Computed values

An O atom (bonded to 3 Ga and 1 Zn; to 2 Ga and 2 Zn without the defect; 3.82 Å from the defect) at an O vacancy (charge 0; the missing O was bonded to 2 Ga and 2 Zn; nearest metals Zn at 2.1 Å, Ga at 2.2 Å, Ga at 2.2 Å, Zn at 2.3 Å and Ga at 3.5 Å) in amorphous Ga-Zn-O with Ga:Zn = 2:1 was studied in LAK on r2SCAN geometries (remark: such values missed their lab check; a learned potential made the glass), where its quadrupole coupling C_Q of ¹⁷O equals -2.35 MHz. Within r2SCAN with semicore states, an O atom (bonded to 1 In and 2 Ga at 1.84 to 2.09 Å) in non-crystalline In–Ga–Zn oxide with [In]:[Ga]:[Zn] = 1:4:1 (defect-free, quenched sample 4) (remark: such values missed their lab check; a learned potential made the glass) is found to have a quadrupole coupling C_Q of ¹⁷O of 5.31 MHz. Within r2SCAN with semicore states, an O atom (bonded to 1 Ga and 3 Zn at 1.97 to 2.00 Å) in amorphous Ga-Zn oxide (Ga:Zn = 1:2) (defect-free, quenched sample 6) (remark: such values missed their lab check; a learned potential made the glass) is found to have a quadrupole coupling C_Q of ¹⁷O of -1.95 MHz. Within r2SCAN with semicore states, an O atom (bonded to 3 In and 2 Zn at 2.05 to 2.61 Å) in non-crystalline In–Ga–Zn oxide with [In]:[Ga]:[Zn] = 4:1:1 (defect-free, quenched sample 5) (remark: such values missed their lab check; a learned potential made the glass) is found to have a quadrupole coupling C_Q of ¹⁷O of -1.82 MHz.